AlRh (Pm3̄m), Iᵢ diffusion, I adjacent to 3 Al and 6 Rh at the highest saddle of the three-dimensional diffusion path, with host Al shifted out of lattice positions / r²SCAN / q_Bader(I): -0.71 e / QTAIM atomic basin volume of I: 20.2 Å³
AlOs (Pm3̄m), interstitial I atom, minimum-energy configuration, I_Al plus kicked-out Al, I coordination 8 Os + 7 Al, off-lattice host Al / r²SCAN / q_Bader(I): 0.25 e / QTAIM atomic basin volume of I: 15.4 Å³